DFT results

r²SCAN predicts that tetragonal LaAgPb2 (P4/nmm, no. 129) has an E_form of -0.44 eV per atom.

r2SCAN+rVV10 gives monoclinic Sr2H2IBr (P2_1/m, no. 11) an E_form of -1.50 eV per atom.

r²SCAN gives orthorhombic Rh2O3 (Pbcn, no. 60) an E_form of -0.89 eV per atom. When Rh2O3 (phase not stated) is measured, the formation enthalpy is -383 kJ/mol (298 K).

r2SCAN+rVV10 predicts that CuSe2Br (P21/c) has an E_form of -0.24 eV per atom.

r2SCAN+rVV10 predicts that orthorhombic RbKPtP2 (Cmcm, no. 63) has an E_form of -0.65 eV per atom.

r²SCAN predicts that tetragonal Y2Pd6B (P4/mmm, no. 123) has an E_form of -0.80 eV per atom.

r²SCAN predicts that tetragonal TaAl (P4/mmm, no. 123) has an E_form of -0.28 eV per atom. As measured, TaAl (phase not stated) has a formation enthalpy of -19.2 kcal/mol (298 K).

r²SCAN gives LiMgGa (P-3m1) an E_form of -0.12 eV per atom.